Simulation summary

DFT (PBEsol) run on cubic Si3N4 finished: energy relative to the P63/m structure = 78.23 meV/atom
rev-vdW-DF2 run on Sn3As4 (space group Fd-3m) finished: energy relative to the P63/m structure = -26.35 meV/atom
rSCAN run on Ge3As4 (space group P63) (remark: doubtful: it includes the strain energy of another functional's geometry) finished: energy relative to the P63/m structure = -34.27 meV/atom
LAK run on Si3Sb4 (space group Fd-3m) (remark: doubtful: it includes the strain energy of another functional's geometry) finished: energy relative to the P63/m structure = 20.48 meV/atom
DFT (PBEsol) run on Ge3N4 (space group I-43d) finished: energy relative to the P63/m structure = 48.93 meV/atom
PBE+D3(BJ) run on SiP2O7 (space group P63/m), started as P63 finished: energy relative to the P63/m structure = 0.00 meV/atom
RPBE run on Sn3N4 (space group I-43d) (remark: doubtful: it includes the strain energy of another functional's geometry) finished: energy relative to the P63/m structure = 36.12 meV/atom